SCAN+rVV10 predicts that Zr2SiGeO8 [I-4m2] has an energy of mixing from ZrSiO4 and ZrGeO4 in the I41/amd structure of 6.865 meV/atom.